At the PBEsol level, cubic Mg2LiAg (space group Fm-3m, no. 225) (using the Mg2PtAg cell parameters) shows an electron-phonon coupling strength λ of 0.216 and a mean free path le of conduction electrons at 300 K of 24.27 nm.
According to r2SCAN, cubic VZn7 (space group Fm-3m, no. 225) has an electron-phonon coupling strength λ of 0.216 and a mean free path le of conduction electrons at 300 K of 15.96 nm.
According to r2SCAN, cubic ZrNi4Sn (space group F-43m, no. 216) has an electron-phonon coupling strength λ of 0.429 and a mean free path le of conduction electrons at 300 K of 4.386 nm.
At the r2SCAN level, orthorhombic PtAu2 (space group Cmcm, no. 63) shows an electron-phonon coupling strength λ of 0.157 and a mean free path le of conduction electrons at 300 K of 31.30 nm.
According to r2SCAN, orthorhombic Ir2RhPt (space group Pmm2, no. 25) has an electron-phonon coupling strength λ of 0.385 and a mean free path le of conduction electrons at 300 K of 7.422 nm.
According to r2SCAN, cubic ScLaZnIn (space group F-43m, no. 216) has an electron-phonon coupling strength λ of 0.448 and a mean free path le of conduction electrons at 300 K of 3.547 nm.
According to r2SCAN, monoclinic ZrTa2NbSi2 (space group Cm, no. 8) has an electron-phonon coupling strength λ of 0.444 and a mean free path le of conduction electrons at 300 K of 4.374 nm.
According to r2SCAN, cubic ZrGe (space group Fm-3m, no. 225) has an electron-phonon coupling strength λ of 0.178 and a mean free path le of conduction electrons at 300 K of 14.71 nm.
At the PBEsol level, L12 Ni3Sn (remark: doubtful) shows an electron-phonon coupling strength λ of 0.094 and a mean free path le of conduction electrons at 300 K of 19.03 nm.
At the r2SCAN level, SrAg4In (space group F-43m) shows an electron-phonon coupling strength λ of 0.522 and a mean free path le of conduction electrons at 300 K of 7.107 nm.
According to r2SCAN, orthorhombic W2RhNi (space group Pmm2, no. 25) has an electron-phonon coupling strength λ of 0.376 and a mean free path le of conduction electrons at 300 K of 6.183 nm.
According to r2SCAN, cubic CaZrZnGa (space group F-43m, no. 216) (remark: doubtful: two programs disagree under PBEsol) has an electron-phonon coupling strength λ of 0.924.
At the PBEsol level, cubic HfRh2Zn (space group Fm-3m, no. 225) shows an electron-phonon coupling strength λ of 0.101 and a mean free path le of conduction electrons at 300 K of 25.42 nm.
At the r2SCAN level, orthorhombic Ta2RuAl (space group Immm, no. 71) shows an electron-phonon coupling strength λ of 0.491 and a mean free path le of conduction electrons at 300 K of 5.128 nm.
At the r2SCAN level, orthorhombic Sr2PtZn (space group Amm2, no. 38) shows an electron-phonon coupling strength λ of 0.243 and a mean free path le of conduction electrons at 300 K of 10.44 nm.
At the r2SCAN level, CaZnSn (space group F-43m) (remark: doubtful) shows an electron-phonon coupling strength λ of 0.111 and a mean free path le of conduction electrons at 300 K of 21.92 nm.
At the r2SCAN level, WZr2TiN4 (space group Pmm2) shows an electron-phonon coupling strength λ of 0.602 and a mean free path le of conduction electrons at 300 K of 3.436 nm.
According to r2SCAN, Co2HfSi2 (space group I4/mmm) (+3% biaxial strain in the (100) plane, other dimensions held) has an electron-phonon coupling strength λ of 0.253 and a mean free path le of conduction electrons at 300 K of 8.938 nm.
According to r2SCAN, rhombohedral GaAlNAs (space group R3m, no. 160) (+1.2% shear deformation between [0001] and [11-20]) (remark: doubtful) has an electron-phonon coupling strength λ of 0.241 and a mean free path le of conduction electrons at 300 K of 12.62 nm.
According to r2SCAN, TaWMo2Si8 (space group Pmmm) has an electron-phonon coupling strength λ of 0.232 and a mean free path le of conduction electrons at 300 K of 11.07 nm.
According to PBEsol, Sc2ZnGa (space group Fm-3m) has an electron-phonon coupling strength λ of 0.186 and a mean free path le of conduction electrons at 300 K of 7.055 nm.
At the r2SCAN level, orthorhombic W2IrPt (space group Cmmm, no. 65) shows an electron-phonon coupling strength λ of 0.603 and a mean free path le of conduction electrons at 300 K of 7.360 nm.
At the PBEsol level, Ag (space group Fm-3m) (+1.5% biaxial strain in the (110) plane, other dimensions held) shows an electron-phonon coupling strength λ of 0.138 and a mean free path le of conduction electrons at 300 K of 47.49 nm. When unstrained Ag (Fm-3m) is measured, the electron–phonon coupling constant is 0.13 (recommended thermodynamic lambda).
At the PBEsol level, cubic Mg2PtAg (space group Fm-3m, no. 225) shows an electron-phonon coupling strength λ of 0.246 and a mean free path le of conduction electrons at 300 K of 21.92 nm.